Simulation summary

With WC, we obtain for Al₂As₃Ga₂P (space group Pm, No. 6) an enthalpy of mixing ΔH_mix from the Pmc21 end members GaAlAs₂ and GaAlP₂ of 5.126 meV/atom.